With r2SCAN+rVV10, we obtain for a polar o-phase (Pca21) HfO₂ (100) film with 6 layers of metal ions and vacuum on both sides (polar c axis, 1×2 supercell, clean surfaces) (remark: not checked against measurements) a surface stress along the cell's 5.01 Å edge (positive if tensile) of 1.31 N/m, a surface stress perpendicular to the cell's 5.01 Å edge (positive if tensile) of 1.12 N/m and a magnitude of the shear surface stress along the cell's 5.01 Å edge of 5.84 N/m.
Calculations on an In atom (in CH3In; bonded to C, and to 2 Si of the surface) of reacted InMe3 (split into CH3In (on Si) and 2 × CH3 (on Si)) on Si(100)-(2×1), with one H on each dimer atom (coverage 0.85 per nm²) with r2SCAN on r2SCAN+rVV10 geometries (remark: other products may be lower) yield a Bader charge of In (ground state) of 0.66 e, a Bader charge of In (with the core hole, counting its charge) of 0.72 e and an adsorbate's gain of Bader electrons with the core hole (which overstates the charge transfer) of 0.78.
With TASK on r2SCAN geometries, we obtain for β-Ga₂O₃ (C2/m) containing Zr_Ga defects at 6.3×10²⁰ cm⁻³ (1.67% of all Ga sites) (neutral dopants periodically arranged on sites with 6-fold oxygen coordination, undoped lattice constants from r2SCAN, SOC omitted) (remark: not checked against measurements) a Fermi level above the conduction band edge (undoped host with as many electrons in rigid bands) of 0.773 eV and a density of states at the Fermi level (undoped host with as many electrons in rigid bands) of 1.4e+21 per eV per cm³.
With HISS, we obtain for near-interfacial V_O in an amorphous Al₂O₃/In₃GaZn₂O₈ bilayer, both layers amorphous (distance to interface 1 = 5.4 Å, in a-In₃GaZn₂O₈, nearest neighbors 3 × In, 1 × Zn) (remark: one site in one model; one charge is only metastable; the glass itself may hold the carrier; a nearby site is lower; a lower state of another sort isn't counted; a charge may be bound only by the small cell; a lower structure may be missing; the same calculation in HSE06 missed its lab check) a transition level above valence band of amorphous In3GaZn2O8 (+2/+1) of 3.20 eV.
Calculations on SiN adsorbed on Al/Ir-terminated IrAl(110) with optB88-vdW//rev-vdW-DF2 (remark: the same calculation in rev-vdW-DF2 missed its lab check) yield a formation energy (against NH3(g), SiH4(g) and H2(g)) of -0.19 eV.
With scalar-relativistic MP2, we obtain for an isolated pair of neutral Xe and Au atoms (lowest electronic state found, relative to the separate atoms) (remark: not checked against measurements) an interaction energy (2 Å apart) of 4.552 eV, an interaction energy (2.2 Å apart) of 1.697 eV, an interaction energy (2.4 Å apart) of 0.568 eV, an interaction energy (2.6 Å apart) of 0.151 eV and an interaction energy (2.8 Å apart) of 0.001 eV.
Calculations on the gas-phase dissociative ionization e⁻ + MoCp2(OMe)2 → MoCp2(OMe) + OCH3⁺ (rearranged) + 2 e⁻ with r2SCAN-D4//ωB97X-D3(BJ) (remark: not checked against measurements) yield a thermochemical threshold energy at 0 K of 9.80 eV.
Calculations on a Zn atom (in CH3Zn; bonded to C, and to 3 Cu of the surface) of reacted ZnMe2 (split into CH3Zn (on Cu) and CH3 (on Cu)) on clean (111) surface of copper (adsorbate coverage of 1.14 per nm²) with PBEsol ΔSCF on r2SCAN+rVV10 geometries (remark: not checked against measurements; other products may be lower) yield a core-level Zn 2p3/2 binding-energy shift (relative to Zn bonded to 2 C in gaseous ZnMe2, after adding the adsorbate-free surface's work function) of -2.47 eV.
Calculations on V_Al in theta-alumina (charge -1, spin 1, on the Al site with 4 O at a mean 1.77 Å, about C2h symmetry, nucleus: Al with 6 O at 1.85 to 2.02 Å, 1.89 Å from the atom with the most spin, mean of 4 alike) with HSE (remark: the isotropic part lacks core polarization) yield an isotropic ²⁷Al hyperfine coupling a of -12.3 MHz and an axial ²⁷Al hyperfine coupling b (A∥ = a + 2b) of 0.63 MHz.
Calculations on gaseous Al(tBu)⁺ (doublet, cation of: (tert-butyl)aluminium) with ωB97X-D3(BJ) yield a zero-point energy of 3.253 eV.
Calculations on SiCl4 adsorbed on bare α-quartz SiO2(0001), closed by siloxane bridges (coverage 0.70 per nm², intact) with RPBE-D3//r2SCAN+rVV10 (remark: not checked against measurements) yield an adsorption energy (negative if bound) of -0.36 eV.
Calculations on Al in place of one Cu atom 3.5 Å below the Al-terminated θ-CuAl2(001) surface with r2SCAN+rVV10 on rescaled rev-vdW-DF2 geometries (remark: the same calculation in rev-vdW-DF2 missed its lab check on pure metals) yield a substitution energy (Al taken from solid Al, Cu returned to solid Cu) of 1.00 eV.
With a collision-limit estimate on ωB97M-V//PBE0-D3(BJ), we obtain for the gas-phase reaction Si(SiMe3)Cl3 → SiCl3 + SiMe3 (remark: not checked against measurements) a log10 of an upper bound on the high-pressure rate constant in s⁻¹ (200 °C) of -19.6, a log10 of an upper bound on the high-pressure rate constant in s⁻¹ (300 °C) of -12.8 and a log10 of an upper bound on the high-pressure rate constant in s⁻¹ (400 °C) of -7.9.
Calculations on the reaction Si-H + H2 → Si-H + H2 of one molecule with one Si-H bond in hydrogenated amorphous SiC with 42 atomic percent hydrogen (simulated as Si₄₀C₄₄H₆₀) (one representative 1.5 Å bond, attacked Si coordinated by 1 H and 3 C, leaving H by 1 Si) with rev-vdW-DF2 on r2SCAN+rVV10 geometries (remark: barely checked against measurements; the glass is a bond-switching model; other bonds change too; probably about 0.2 eV too low, to judge by coupled cluster on molecules) yield a transition-state energy (relative to the free gas and the empty glass) of 2.57 eV and an activation barrier (from the molecule's lowest state beside the bond) of 2.06 eV.
Calculations on CH₃CH₂NHCH₃_ad → CH₃CHNHCH₃_ad + H_ad on δ-Ni₂Si (100) (Ni-terminated, axes b < a < c) with rev-vdW-DF2 yield a C-H distance in the transition state (breaking bond) of 1.53 Å, a magnitude of the transition state's imaginary frequency (rigid slab) of 565 cm-1, a net Bader charge on the adsorbate in the transition state of 0.15 e and a zero-point correction to the forward barrier of -0.17 eV.
With r²SCAN, we obtain for an In atom (bonded to 6 O; 3.74 Å from the defect) at an O vacancy holding two H (charge 0; as two H on metals; the missing O was bonded to 1 In, 1 Ga and 2 Zn; nearest metals In at 1.9 Å, Zn at 2.4 Å, Zn at 2.4 Å, Ga at 2.7 Å and Zn at 3.4 Å) in amorphous 1:1:2 indium-gallium-zinc oxide (remark: such values missed their lab check, which had only other elements; a learned potential made the glass; includes a lasting rearrangement of the glass) a quadrupole coupling C_Q of ¹¹⁵In of 206 MHz and a field-gradient asymmetry η of 0.36.
With PBEsol + SOC + Boltzmann transport, we obtain for CsCl-type OsAl(110) with one adsorbed Cl atom per cell (102 Å² surface cell) (remark: the same calculation in r2SCAN missed its lab check on pure metals; the bare face reconstructs in this cell) a diffuseness 1 - p of electron scattering (share of drift momentum lost, 0 if specular) of 0.606, an added resistivity times thickness per surface of a thick film (averaged over current directions) of 7.04 μΩ cm nm, an added resistivity times thickness per surface of a thick film (current along [001]) of 4.86 μΩ cm nm, an added resistivity times thickness per surface of a thick film (current along [1-10]) of 9.21 μΩ cm nm, a diffuse-scattering cross-section per defect of 13.4 Å² and a rise in resistivity times thickness over the clean surface's, scaled to one defect per nm² of 1.56 μΩ cm nm.
Calculations on the reaction cyclo[CCCHCHCH]* → CHCHCHCC* on Al-terminated Al3Ta(110) with rev-vdW-DF2 yield a C-C distance in the transition state (breaking bond) of 2.34 Å, a magnitude of the transition state's imaginary frequency (rigid slab) of 347 cm-1, a net Bader charge on the adsorbate in the transition state of -2.93 e and a zero-point correction to the forward barrier of -0.09 eV.
With transition-state theory on r2SCAN+rVV10, we obtain for the reaction PhNMe2 → C8H10N* + H* (by C-H scission, with the H going to the surface's N; PhNMe2 = N,N-dimethylaniline) on TiN (100), bare (A = 1.16 nm², P = 10 Pa) (remark: this method missed its lab check on sticking probabilities; with estimated vibrations) a log10 of the prefactor of the reaction from the adsorbed state in s⁻¹ (250 °C) of 12.6 and a log10 of the rate constant of the reaction from the adsorbed state in s⁻¹ (250 °C) of 0.1.
Calculations on gaseous LaCl3(NCMe) (name: (acetonitrile)trichlorolanthanum) with binary-encounter-Bethe (BEB) theory on Hartree-Fock orbitals with an ωB97M-V threshold (remark: not checked against measurements; Hartree-Fock's electronic state may differ from DFT's) yield a peak total electron-impact ionization cross section of 20.6 Å² and an electron energy at the peak of the ionization cross section of 70 eV.
Calculations on the gas-phase reaction AsMe2(NEt2) → AsMe2 + NEt2 with a collision-limit estimate on CCSD(T)//PBE0-D3(BJ) (remark: not checked against measurements) yield a log10 of an upper bound on the high-pressure rate constant in s⁻¹ (200 °C) of -6.4, a log10 of an upper bound on the high-pressure rate constant in s⁻¹ (300 °C) of -1.9 and a log10 of an upper bound on the high-pressure rate constant in s⁻¹ (400 °C) of 1.3.
Calculations on Hf dopant on the Al sublattice at the (21-30)-plane 180° domain wall in wurtzite AlN (IDB*, 1 kink/2½ cells, kinks shift with the DW step, ε_biaxial = +2% ⊥ polar axis, q = +1, 1 defect/82 Å² of DW) with PBEsol on r2SCAN+rVV10 geometries (remark: not checked against measurements; uncorrected for its images' field, which can attract the wall) yield a binding energy to the wall (positive if they attract) of 0.107 eV and a size of its energy difference between the two domains of 0.000 eV.
Calculations on a Zn atom (bonded to 4 O; 3.80 Å from the defect) at an O vacancy holding one H (charge -1; as H on metal; the missing O was bonded to 1 In, 1 Ga and 2 Zn; nearest metals Zn at 1.6 Å, In at 1.6 Å, Zn at 2.1 Å, Zn at 2.4 Å and Ga at 2.9 Å) in amorphous 1:1:4 indium-gallium-zinc oxide with r²SCAN (remark: not checked against measurements; a learned potential made the glass; it may ionize in a larger cell; metals trap two of the electrons, and in HSE06 such forms are almost never as stable as charge +1; without the cell's charged background, about 0.2 eV higher per unit of positive charge; with the core hole its sign may differ) yield an initial-state Zn 1s binding-energy shift (relative to its element's mean in the defect-free film) of 0.15 eV and an initial-state Zn 1s binding-energy shift (relative to the same atom without the defect) of 0.15 eV.
With RPBE//r2SCAN+rVV10, we obtain for the reaction C2H2(g) → C2H2* (addition to dangling bonds; one C atom bonds to each site) at an atom of a step's edge and the lower terrace's nearest (bare C and bare Si) on 4H-SiC(0001) with single-bilayer steps and hydrogen passivation everywhere but the reaction site (in-plane supercell area 2.62 nm²) (remark: not checked against measurements) a reaction energy (from the separated reactants to the product) of -4.04 eV.
With rev-vdW-DF2, we obtain for the reaction WO2I2* → WO2I* + I* on W(110) a W-I distance in the transition state (breaking bond) of 3.43 Å, a magnitude of the transition state's imaginary frequency (rigid slab) of 43 cm-1, a net Bader charge on the adsorbate in the transition state of -1.57 e and a zero-point correction to the forward barrier of -0.01 eV.
With LAK on r2SCAN geometries, we obtain for InGaZnO₄:Si (R3m, 11.1% substitution on the Ga site, [Si] = 1.4×10²¹ cm⁻³) (layered Ga/Zn ordering, periodically repeated neutral impurities, r2SCAN lattice of the pure host crystal, spin-orbit coupling not included) (remark: the same calculation in HSE06 missed its lab check) a rise of the absorption edge (undoped host with as many electrons in rigid bands) of 1.323 eV, an optical effective mass (undoped host with as many electrons in rigid bands) of 0.466 m_e and a unscreened plasma energy (undoped host with as many electrons in rigid bands) of 2.01 eV.
Calculations on a shorted capacitor of polar (Pca21) Hf0.5Zr0.5O2 (001) between W(110) electrodes (8 cation planes thick, ordered alloy, bcc W strained to fit the film, abrupt single-domain model, polarization counted from cubic fluorite, with Al in place of all the outermost cations and 1/2 O removed for each outermost cation at its top interface, polarized toward the top interface, at the interface that the polarization points away from) with r2SCAN+rVV10 (remark: not checked against measurements) yield an areal density of contacts from the film's O to the electrode's W of 18.9 per nm², a shortest length of contacts from the film's O to the electrode's W of 2.07 Å, a mean length of contacts from the film's O to the electrode's W of 2.18 Å, an areal density of contacts from the film's Zr to the electrode's W of 13.9 per nm², a shortest length of contacts from the film's Zr to the electrode's W of 2.94 Å and a mean length of contacts from the film's Zr to the electrode's W of 3.41 Å.
Calculations on the gas-phase dissociative ionization e⁻ + ReO2(NMe2) → ReO2⁺ + NMe2 + 2 e⁻ with ωB97M-V//ωB97X-D3(BJ) (remark: not checked against measurements; a ground state's spin is unsure) yield a thermochemical threshold energy at 0 K of 13.79 eV.
With HSE06 on r2SCAN geometries, we obtain for an O atom (neighbours Ga at 1.91 Å (which has 4 O), Zn at 2.01 Å (4 O), In at 2.26 Å (5 O), In at 2.28 Å (5 O); 2.14 Å from the defect) at an O vacancy (charge +2; the missing O was bonded to 1 In, 1 Ga and 2 Zn; nearest metals Zn at 2.0 Å, Ga at 2.1 Å, In at 2.3 Å, Zn at 2.8 Å and Zn at 3.0 Å) in amorphous 5:1:6 indium-gallium-zinc oxide (remark: such values missed their lab check; a learned potential made the glass) a quadrupole coupling C_Q of ¹⁷O of -2.02 MHz and a field-gradient asymmetry η of 0.23.
Calculations on V2B3 [Cmcm] ((100) top surface, current along [001], single crystal with fully diffuse surfaces) with r2SCAN + a Boltzmann size-effect model (remark: not checked against measurements; its bulk resistivity comes from a calculation that missed its lab check) yield a thin-film resistivity at 295 K (5 nm thick) of 19.9 μΩ cm, a thin-film resistivity at 295 K (10 nm thick) of 15.2 μΩ cm and a thin-film resistivity at 295 K (20 nm thick) of 12.7 μΩ cm.
With r2SCAN-D4//ωB97X-D3(BJ), we obtain for the gas-phase dissociation HfCp2(OH) → HfCp2 + OH (remark: not checked against measurements; a ground state's spin is unsure) a bond dissociation energy at 0 K of 5.43 eV.
With ωB97M-V//ωB97X-D3(BJ), we obtain for gaseous TeBr2 (name: tellurium dibromide) a Te 5p share of the orbital emptied by vertical ionization of 74 %, a Br 4p share of the orbital emptied by vertical ionization of 25 % and a root-mean-square radius of the orbital emptied by vertical ionization of 1.9 Å.